DFT results

## intermetallic PtCu$_{5}$ (space group P2/m, #10)
PBE results
mass per unit volume: 11.15 g/cm³
mean NN distance: 2.556 angstrom
a-axis length: 4.438 angstrom
unit cell dimension b: 2.714 angstrom
unit-cell parameter c: 6.345 angstrom
β angle of the conventional unit cell: 92.33 deg

## fluorite-type cobalt disilicide (space group Fm$\bar{3}$m, #225)
WC results
Fermi-level density of states: 0.339 states/eV per atom
⟨v$_{F}$⟩: 7.609 10⁵ m/s

## cadmium zinc selenide CdZnSe$_{2}$ (space group P3m1, #156)
PBE results
V/N: 26.6 Å³/atom

## Zn$_{3}$SSe$_{2}$ (space group P4/nmm, #129)
HSE06 results
calculated smallest valence-to-conduction band gap at the same k-point: 2.793 eV